Simulation summary

Crystal & Symmetry & Functional & Sc 3d PDOS per atom integrated over occupied states & Mean energy of the filled scandium 3d states measured from the Fermi level [eV] & Ag 4d PDOS per atom integrated over occupied states & Mean energy of the filled silver 4d states measured from the Fermi level [eV] & Ga 4s PDOS per atom integrated over occupied states & Mean energy of the filled gallium 4s states measured from the Fermi level [eV] \\
\hline
ScAgGa$_2$ & #62 & r2SCAN & 1.9 & -2.29 & 9.7 & -5.90 & 1.1 & -7.35 \\